[vdW-DF-cx] FeIr6Pt (P4/mmm), neutral Pt vacancy, 32-atom cell (remark: doubtful): total spin magnetic moment of the cell = 7.752 μ_B
[r2SCAN+D3(BJ)-ATM] Mg3CdZn2O6 (C222), neutral Zn vacancy defect (v_Zn), simulation box of 48 atoms: total spin magnetic moment of the cell = 2 μ_B, largest local spin magnetic moment μ_spin = 0.476 μ_B
[GGA-PBEsol] Lu3Al5O12 garnet, Hf substituting for Lu (Hf_Lu), sublattice concentration 1/12: total spin magnetic moment of the cell = 1 μ_B, largest local spin magnetic moment μ_spin = 0.306 μ_B
[r²SCAN] Cd2HgZn2S5 (Cm), neutral Zn vacancy (site 2 of 2), 30-atom cell (remark: doubtful: the moment doesn't fit the electron count, so bands are partly filled on this k-mesh): total spin magnetic moment of the cell = 1.107 μ_B, largest local spin magnetic moment μ_spin = 0.148 μ_B
[MS0] thiospinel Sc2MnS4, neutral Li interstitial defect (Li_i), simulation box of 28 atoms (remark: not the ground state; doubtful: the moment doesn't fit the electron count, so bands are partly filled on this k-mesh): total spin magnetic moment of the cell = 19.11 μ_B, largest local spin magnetic moment μ_spin = 4.389 μ_B
[MS1] α-gallium(III) oxide (R-3c), Cd substituting for Ga (Cd_Ga), sublattice concentration 1/28: total spin magnetic moment of the cell = 1 μ_B, largest local spin magnetic moment μ_spin = 0.106 μ_B
[r2SCAN+rVV10] ZnMn2SnO6 (R3), Se substituting for O (Se_O) (3-fold site), sublattice concentration 1/24: total spin magnetic moment of the cell = 32 μ_B, largest local spin magnetic moment μ_spin = 3.707 μ_B
[r²SCAN] ordered VW0.5Mo0.5Te4 (P3m1), Nb substituting for Mo (Nb_Mo), sublattice concentration 1/4 (remark: doubtful: the moment doesn't fit the electron count, so bands are partly filled on this k-mesh): total spin magnetic moment of the cell = 7.667 μ_B, largest local spin magnetic moment μ_spin = 1.258 μ_B